DFT results

Calculations on LaGa2Si2 (P-3m1) with HSEsol+SOC yield a cell volume per atom of 21.2 Å³ per atom.
Calculations on HfV2C3 (P-3m1) with r²SCAN yield an electrical resistivity at 300 K of 84.3 μΩ·cm.
With r²SCAN+SOC, we obtain for WTi3C4 (Amm2) a cell volume per atom of 13.0 Å³ per atom.
Calculations on CsRbAl2S4 (C2) with r²SCAN yield an average distance from Rb to its 8 nearest neighbors of 3.659 Å and an average distance from Cs to its 8 nearest neighbors of 3.663 Å.
With HISS+SOC, we obtain for Cd4Hg3S6Se (R3m) a theoretical minimum direct band gap of 0.915 eV and a mh* (harmonic average over directions) of 0.297 m₀.
With GGA-PBEsol, we obtain for HfIr2Cu (I4/mmm) (in the TaIr2Cu lattice) a ρλ figure of merit for basal-plane transport of 9.024 10⁻¹⁶ Ω m² and a ρλ figure of merit for c-axis transport of 11.49 10⁻¹⁶ Ω m².
Calculations on Li2PbTe3 (Imm2) with HSE yield an electron effective mass of 0.24 m₀.
With PET-OMat-S (machine-learned potential), we obtain for MgSn5Te6 (C2/m) (remark: without LO-TO splitting) an ω_max(Γ) of 158 1/cm.
Calculations on LaRhNiP2 (I-4m2) with PBEsol+DMFT yield a largest paramagnetic-state d-shell local moment at long times of 0.113 μB, a largest instantaneous d-electron local moment of 1.167 μB and an effective mass enhancement of 1.201.
With GGA-PBEsol, we obtain for CsRbAgSb (Ama2) a cell volume per atom of 38.5 Å³ per atom.
Calculations on CMo2 (P-3m1) (under biaxial strain of -0.75% in the (10-10) plane) with GGA-PBEsol (remark: without LO-TO splitting) yield an ω_max(Γ) of 637 1/cm.
Calculations on CsCl-type HfNi with PET-OMat-S (machine-learned potential) yield a cell volume per atom of 16.0 Å³ per atom.
With MACE-MPA-0 (machine-learned potential), we obtain for CsNaMgO2 (C2/c) an elastic-constant Debye temperature TD of 291.7 K.
With GGA-PBEsol, we obtain for Ta5Ru3 (Cmmm) a ΔEf of -0.30 eV per atom.
Calculations on V6Mo3MnCr2 (Cmmm) (-1.2% uniaxial strain along [010]) with r²SCAN+rVV10 yield an electronic density of states near the Fermi level (within about 0.4 eV) of 0.744 states/eV per atom, an elastic strain energy of 0.787 meV/atom and a uniaxial stress σ (positive in tension) of -1.769 GPa.
Calculations on Pt3Zn5 (Cmmm) with HSE yield a theoretical bandgap energy of 0.00 eV.
Calculations on FePd7 (Fm-3m) with r²SCAN+rVV10 yield a theoretical bandgap energy of 0.00 eV.
With DFT-LDA, we obtain for GeSb2Se2Te2 (R-3m) (under biaxial strain of -2% in the (10-10) plane) an electronic density of states near the Fermi level (within about 0.2 eV) of 0.187 states/eV per atom, an elastic strain energy of 6.468 meV/atom and a mean in-plane stress (negative in compression) of -1.700 GPa.
With r²SCAN, we obtain for Cd2SSe (I41/amd) (at 2 GPa) a cell length a of 5.529 Å, a unit cell dimension c of 11.04 Å, a calculated density of 6.609 g/cc and an average nearest-neighbour interatomic distance of 2.703 Å.
Calculations on Ca2Ni3 (P-3m1) (in the Sr2Ni3 lattice) with HSE yield an electronic density of states near the Fermi level (within about 0.2 eV) of 0.666 states/eV per atom.
Calculations on K2BiF6 (P-3m1) with r²SCAN yield a ΔEf of -2.61 eV per atom.
With MACE-MPA-0 (machine-learned potential), we obtain for LiTaO2 (P6_3/mmc) a cell volume per atom of 9.9 Å³ per atom.
With GGA-PBEsol, we obtain for MgCdZn2S4 (Amm2) a bulk elastic modulus of 62 GPa.
With BLYP, we obtain for tin disulfide (Pna2_1) a cell volume per atom of 33.9 Å³ per atom.